Sc3Ir4Ga8 (Fm-3m) was studied in DFT (r2SCAN), where its bulk modulus equals 154 GPa. MnIn8(PF6)7F6 (P1) was studied in DFT (r2SCAN), where its bulk modulus equals 14 GPa. Ni2NbSb (Fm-3m) was studied in DFT (r2SCAN), where its bulk modulus equals 185 GPa. Within r2SCAN+rVV10, Hg4Te2SeS (I-4) is found to have a bulk modulus of 46 GPa. Cu4Ag3 (I4/mmm) was studied in DFT (r2SCAN), where its bulk modulus equals 128 GPa. cubic perovskite PZO was studied in DFT (r2SCAN), where its bulk modulus equals 171 GPa. When PbZrO3 (Pbam) is measured, the bulk modulus is 102 GPa. Within DFT-PBEsol, YZrN2 (R-3m) is found to have a bulk modulus of 220 GPa. Within DFT (r2SCAN), Mg6Ge2Si (Immm) is found to have a bulk modulus of 57 GPa. Ca13Al14 (C2/m) was studied in DFT (r2SCAN), where its bulk modulus equals 43 GPa. Within r2SCAN+rVV10, RbDyMgSe3 (Cmcm) is found to have a bulk modulus of 27 GPa. Within r2SCAN+rVV10, Hg5Te4S (Imm2) is found to have a bulk modulus of 45 GPa. K2SnSe3 (Cmce) was studied in r2SCAN+rVV10, where its bulk modulus equals 23 GPa. NbNi2Ir (Pmmn) was studied in DFT (r2SCAN), where its bulk modulus equals 258 GPa. Within DFT (r2SCAN), Cu2ZnSnTe2Se2 (C2) is found to have a bulk modulus of 57 GPa. Within DFT (r2SCAN), VCr2Si (P42/mmc) is found to have a bulk modulus of 248 GPa. Within DFT (r2SCAN), Ba7In3O2 (I4/mmm) is found to have a bulk modulus of 29 GPa.